First-principles data

We ran DFT-HSE06 on Mn at the Hf position (MnHf) in hafnon (HfSiO₄) (charge -1, spin 2, about C2v symmetry, nucleus: O with 1 Si at 1.60 Å and 1 Hf at 2.01 Å, 2.58 Å from the atom with the most spin, mean of 2 alike) and found that its ¹⁷O hyperfine coupling (Axx + Ayy + Azz)/3 is -3.42 MHz, its ¹⁷O dipolar hyperfine coupling T (A∥ = a_iso + 2T) is -1.36 MHz, its ¹⁷O NQCC is -3.42 MHz, its η is 0.00, its Voronoi spin population of the atom is 0.022 electrons and its atomic s spin population ρs (PAW sphere) is 0.002 electrons.
When diffusion of the interstitial C in bulk RhAl is calculated with DFT-PBEsol (remark: the same calculation in r2SCAN missed its lab check), the activation barrier for migration is 0.53 eV.
When the reaction CH3F* → CH3* + F* on Al-terminated D023-ZrAl3(110) is calculated with r²SCAN+rVV10//rev-vdW-DF2 (remark: the same calculation in rev-vdW-DF2 missed its lab check), the barrier height from the adsorbed reactant to the transition state is 0.51 eV and the ETS − E(gas-phase reactant) is 0.17 eV.
We ran PBEsol on HSE06 geometries on a complex of C at the O position and Li at an interstitial site (C_O–Liᵢ) in α-quartz SiO₂ [No. 154] (charge 0, spin 1/2, about C1 symmetry, nucleus: Li with 4 O at 1.74 to 2.16 Å, part of the defect, 4.69 Å from the atom with the most spin) and found that its isotropic hyperfine constant a(⁷Li) is 0.00 MHz, its anisotropic ⁷Li hyperfine constant b (A∥ = a + 2b) is 0.26 MHz, its ⁷Li quadrupolar coupling constant CQ is 0.29 MHz and its Voronoi spin population of the atom is 0.000 electrons.
We ran PW6B95-D3(BJ)//ωB97X-D3(BJ) on an intermediate in the gas-phase ligand-exchange reaction MoO₂Cl₂ + BBr₃ → MoO₂BrCl + BBr₂Cl (2S+1 = 1, both reactant-side and product-side bonds present) (remark: not checked against measurements) and found that its ΔH(298 K) relative to separated reactants is 23.6 kJ mol⁻¹.
We ran r²SCAN ΔSCF on HSE06 geometries on an N atom (bonded to 1 Si at 1.89 Å and 3 Ga at 1.95 to 2.00 Å; bonded to the added Si; 1.3 Å into the GaN from the interface at the Ga face (0001) of GaN) at a Ga dangling bond (backed by three N) with Si in place of the Ga (charge 0; 0.6 Å into the GaN from the interface at the Ga face (0001) of GaN) in a stack of GaN/SiO₂ heterostructure formed on the polar surfaces of GaN (remark: atoms' shifts narrowly missed their lab check; one small model of the interface) and found that its N 1s core-level shift relative to the mean binding energy inside defect-free GaN is -0.23 eV.
When gaseous ReOF3 (name: trifluorooxorhenium) is calculated with G0W0@ωB97X-D3(BJ)//ωB97X-D3(BJ) (remark: not checked against measurements), the ionization energy of occupied level 13, counted from the highest, degenerate levels grouped is 18.0 eV, the ionization energy of occupied level 14, counted from the highest, degenerate levels grouped is 30.6 eV, the ionization energy of occupied level 15, counted from the highest, degenerate levels grouped is 36.7 eV and the ionization energy of occupied level 16, counted from the highest, degenerate levels grouped is 37.3 eV.
When a complex of Mg at the Al position and H at an interstitial site (Mg_Al–Hᵢ) in AlN (net magnetization 0 μB (q = 0), 1 μB (q = -1), metastable geometry for q = -1) is calculated with DFT-HSE06 (remark: one charge is never the lowest (negative U); such values missed their lab check), the relaxation energy in charge state 0, from the equilibrium geometry of charge state -1 is 3.77 eV.
We ran LAK on r²SCAN geometries on an In atom (neighbours O at 2.06, 2.08, 2.09, 2.17 and 2.28 Å; nearest metal Zn at 3.12 Å; 6.07 Å from the defect) at an O vacancy holding one H (charge 0; as H on metal; the missing O was bonded to 2 In and 1 Ga; nearest metals Ga at 1.9 Å, In at 2.3 Å, In at 2.4 Å, In at 2.9 Å and Ga at 3.2 Å) in low-density amorphous structure of InGaZnO₄ at 5.24 grams per cubic centimetre (remark: not checked against measurements; a learned potential made the glass; the isotropic part lacks core polarization; this form is never the stable one in HSE06) and found that its isotropic ¹¹⁵In HFCC is 101 MHz, its ¹¹⁵In hyperfine interaction along the principal axis of weakest coupling is 99.0 MHz, its intermediate-magnitude principal value of the ¹¹⁵In hyperfine tensor is 99.0 MHz and its principal hyperfine parameter Aii of ¹¹⁵In (largest in magnitude) is 104 MHz.
We ran r²SCAN ΔSCF on an In atom (neighbours O at 2.07, 2.09, 2.10, 2.18, 2.20 and 2.55 Å; nearest metal In at 3.01 Å; 2.95 Å from the defect) at interstitial H (charge +1; as a hydroxyl; nearest metals In at 2.4 Å, Zn at 2.6 Å, In at 2.6 Å, In at 2.9 Å and Ga at 3.0 Å) in amorphous InGaZnO_x (In/Ga/Zn molar ratio 3/1/1) (remark: not checked against measurements; a learned potential made the glass; without the cell's charged background, about 0.2 eV higher per unit of positive charge) and found that its In 3d core-level binding energy shift relative to the In average in the defect-free film is -0.13 eV.
When a complex of Cl at the O position and Nb at the Zr position (ClO–NbZr) in monoclinic ZrO₂ [No. 14] (charge -1, spin 1/2, on the O site with 3 Zr at a mean 2.09 Å, about C1 symmetry, nucleus: O with 3 Zr at 2.12 to 2.18 Å and 1 Nb at 2.20 Å, 2.2 Å from the atom with the most spin) is calculated with DFT-HSE06, the ¹⁷O A-tensor eigenvalue of smallest magnitude is 2.50 MHz, the ¹⁷O principal hyperfine coupling constant (middle by magnitude) is 5.10 MHz, the largest-magnitude principal value of the ¹⁷O hyperfine tensor is -10.6 MHz and the core-polarization contribution to the ¹⁷O isotropic hyperfine coupling constant is 2.83 MHz.
We ran B3LYP-D4/C-PCM on the fourth intermediate in the aqueous cleavage of the Ge-N bond of GeF3-NH2 (a cluster model of the oxidised surface of a nitride of Ge) by HF2⁻ (3 further explicit waters, etchant at 1 mol/L, associative path; at this point: adduct) and found that its length of the Ge–N bond to the leaving group is 2.020 Å, its Ge-O bond length (entering group) is 1.892 Å and its angle between the newly bound group and the leaving group at the reaction center is 93 degrees.
We ran DFT-r2SCAN on Pt at the Zr position (PtZr) in Pb₂ZrTiO₆ [No. 160] and found that its nearest-neighbor Pt-O distance (charge state 0) is 2.00 Å, its off-center displacement of Pt (charge state 0) is 0.23 Å, its nearest-neighbor Pt-O distance (charge state -4) is 1.99 Å and its off-center displacement of Pt (charge state -4) is 1.27 Å.
We ran binary-encounter-Bethe (BEB) theory on G0W0 levels//ωB97X-D3(BJ) on gaseous HCl (name: hydrogen chloride) (remark: not checked against measurements) and found that its σ_ion (total, electron impact, 15 eV) is 0.411 Å², its σ_ion (total, electron impact, 20 eV) is 1.34 Å², its σ_ion (total, electron impact, 30 eV) is 2.65 Å², its σ_ion (total, electron impact, 50 eV) is 3.69 Å², its σ_ion (total, electron impact, 70 eV) is 3.86 Å² and its σ_ion (total, electron impact, 100 eV) is 3.70 Å².
We ran r²SCAN+rVV10 on Co at the Hf position (CoHf) in 1T-HfS₂ and found that its no. of unpaired electrons for defect charge 0 is 1, its no. of unpaired electrons for defect charge -1 is 0.0 and its μ_Co in the PAW sphere at defect charge state q = 0 is 1.19 μ_B.
When the reaction AsH2C(CH3)3(g) → AsHC(CH3)3* + H* (dissociative adsorption) at the two atoms of one dimer (bare As and bare As) on clean InAs(001)-β2(2×4) (top-layer dimer, 2.96 nm² cell) is calculated with rev-vdW-DF2//r²SCAN+rVV10 (remark: not checked against measurements), the reaction energy relative to the separated reactants is -0.23 eV and the reaction energy ΔE, separated reactants → product, at the most favorable site found is -0.79 eV.
We ran RPBE on diffusion of the pair of substitutional Mg and a vacancy on Al sites along the Σ3 (111)[1-10] symmetric tilt grain boundary in CsCl-type IrAl (remark: not checked against measurements) and found that its segregation energy relative to the same defect in bulk IrAl (negative = favourable) is 1.40 eV.
When a complex of Ca at the Al position and La at the Al position (CaAl–LaAl) in α-Al₂O₃ [No. 167] (charge 0, spin 1/2, about C1 symmetry, nucleus: Al with 6 O at 1.86 to 1.99 Å, 1.86 Å from the atom with the most spin) is calculated with PBEsol on HSE06 geometries (remark: the isotropic part lacks core polarization), the isotropic hyperfine parameter a for ²⁷Al is -9.38 MHz and the b(²⁷Al) = (A∥ − A_iso)/2 is 0.58 MHz.
When Pt(MeCp)Me3 adsorbed on bare rutile TiO2(110) (coverage 0.87 × 10¹⁴ cm⁻², molecular state) is calculated with HSE06-D3//r²SCAN+rVV10 (remark: not checked against measurements; depends on the slab's thickness), the Ead (negative values indicate attraction to the surface) is -1.43 eV.
When a short-circuited metal-insulator-metal stack (metal: Pt(111), insulator: wurtzite Al₀.₆₇Sc₀.₃₃N(0001)) (8 cation planes thick, ordered alloy with zigzag chains of the rarer cation, fcc Pt strained to fit the film, abrupt single-domain model, with Ga in place of all the outermost cations at its top interface, polarized toward the top interface) is calculated with RPBE on r²SCAN+rVV10 geometries (remark: not checked against measurements), the change in the top electron barrier on going from the stoichiometric to the off-stoichiometric interface is 0.04 eV.
When the reaction Ga* + 3 F* + en(g) → Ga vacancy + GaF3(en)(g) (en = ethylenediamine) at a top Ga atom (originally bonded to 5 F) on 5-coordinated surface site of GaF₃ (011̄2) (2.01 nm^2 surface supercell) is calculated with ωB97M-V//r²SCAN+rVV10 (remark: not checked against measurements), the energy of the overall reaction per atom removed is 2.49 eV.
When a complex of Y at the La position and Y at the La position (YLa–YLa) in hexagonal La₂O₃ [No. 164] (charge -1, spin 1/2, about C1 symmetry, nucleus: La with 7 O at 2.34 to 2.93 Å, 3.79 Å from the atom with the most spin) is calculated with DD-PBE0 on HSE06 geometries (remark: the defect's images may have set the spin's place; the isotropic part lacks core polarization), the isotropic hyperfine constant a_iso of ¹³⁹La is -2.32 MHz and the lanthanum-139 axial hyperfine parameter b (with A∥ = a + 2b) is 5.26 MHz.
When Pd on Ga's site in zinc-blende GaAs [F-43m] (net spin 2 μB at charge +1 and 3 μB at charge 0) is calculated with DD-r²SCAN (remark: the spin is unsure), the transition level ε(0/1+) measured from the VBM is 0.13 eV and the transition level ε(0/1+) measured down from the CBM is 1.21 eV.
When an O atom (bonded to 2 In, 1 Ga and 1 Zn; 3.88 Å from the defect) at interstitial H (charge -1; as H on metal; nearest metals Zn at 1.7 Å, Zn at 1.8 Å, Ga at 3.1 Å, Zn at 3.1 Å and Ga at 3.2 Å) in amorphous InGaZnO_x (In/Ga/Zn molar ratio 3/2/1) is calculated with LAK on r²SCAN geometries (remark: such values missed their lab check; a learned potential made the glass; usually not the lowest form at this charge), the ¹⁷O quadrupole coupling C_Q (eQV_zz/h) is -2.52 MHz.
When the ligand transfer F* + SiHCl(CH3)2 → Cl* + SiHF(CH3)2, which hands Cl to a top Al atom (originally bonded to 5 F) on α-AlF₃(112̄0) (1.39 nm^2 surface supercell) is calculated with RPBE//r²SCAN+rVV10 (remark: r2SCAN+rVV10 missed its lab check on barriers; a lower path may exist; a more strongly bound state lies off this path; the ligand ends on another atom), the maximum energy climb along the path through desorption, from any state to a later one is 0.84 eV.
We ran DFT-r2SCAN on a Ga atom (bonded to 5 O; 3.39 Å from the defect) at an O vacancy with one H 3.9 Å away (charge -1; as H on metal; the missing O was bonded to 1 In, 2 Ga and 1 Zn; the metals nearest to the vacant site are Zn at 1.5 Å, Ga at 1.8 Å, Ga at 2.1 Å, Zn at 2.6 Å and In at 3.6 Å) in amorphous InGaZnO_x (In/Ga/Zn molar ratio 2/3/1) (remark: such values missed their lab check; a learned potential made the glass; metals trap two of the electrons, and in HSE06 such forms are almost never as stable as charge +1) and found that its gallium-71 quadrupolar coupling C_Q is -28.7 MHz and its quadrupole asymmetry parameter η is 0.72.
We ran optB88-vdW on rev-vdW-DF2 geometries on an ordered monolayer of C6H6O (R-OH → RO* + ½ H2, R = phenyl) on bare (110) surface of RuAl (3.19 × 10¹⁴ molecules/cm², 2 per cell) (remark: not checked against measurements; r2SCAN+rVV10's magnetism here may be an artefact; noisy by about 0.05 eV) and found that its substrate work function before coating is 4.92 eV.
We ran DFT-HSE06 on an As vacancy near the interface of Al₂O₃ on cation-terminated In₀.₅Ga₀.₅As(001) (d = 7.9 Å from interface 1 on the In₀.₅Ga₀.₅As side, upper In₀.₅Ga₀.₅As (001) face with cation termination contacting Al₂O₃, 2×Ga + 2×In coordination) (remark: one site in one model; the defect moves or rebonds away from this site; not converged with the cell's size; this method missed its lab check) and found that its effective correlation energy U_eff at charge state -2 is -0.17 eV.
When non-polar orthorhombic (Pbcn) HfO2 with Ca on 3.12% of the cation sites, compensating vacancies on 1.56% of the O sites and uncompensated vacancies on 3.12% of the O sites (stress-free, one quasi-random Hf31CaO61 cell) is calculated with r²SCAN+rVV10 (remark: not checked against measurements), the relative energy with respect to the ferroelectric Pca2_1 phase is 102.6 meV per formula unit.
We ran r²SCAN ΔSCF on r²SCAN+rVV10 geometries on a Cl atom (bonded to Ge, and to Ti of the surface; one of 4 alike) of intact adsorbed GeCl4 on clean (100) surface of TiN (adsorption density 0.86 nm⁻²) (remark: not checked against measurements; partly dissociated, with a bond stretched by over 18%) and found that its Cl 2p3/2 BE shift (after adding the work function of the surface without adsorbates, reference: Cl attached to Ge in GeCl₄ vapor) is -4.93 eV, its Cl 2p3/2 BE shift, initial-state part (adsorbate-free surface WF added, reference: Cl bonded to Ge in gas-phase GeCl₄) is -2.62 eV and its electronic relaxation part of the work-function-corrected chlorine 2p3/2 XPS shift vs. Cl attached to Ge in GeCl₄ vapour (Φ of the adsorbate-free surface added) is -2.31 eV.
We ran rev-vdW-DF2 on *CCCHCHO → *CHCHCC + *O over Ir(100) (remark: this method missed its lab check) and found that its barrier height from the adsorbed reactant to the transition state is 0.87 eV.
When Ge on In's site at the P core of the 90° Shockley partial in InP [No. 216] (Burgers vector 1/6⟨112⟩, line along ⟨110⟩, glide plane (111), core structure: glide set, with the double-period reconstruction, one defect per 16.7 Å of line) is calculated with HSE06 on r²SCAN geometries (remark: the same calculation in r2SCAN missed its lab check in Si; includes the potential of a charged line, which depends on the cell), the Eb to the dislocation (q = +1, Eb > 0 attractive) is 0.18 eV.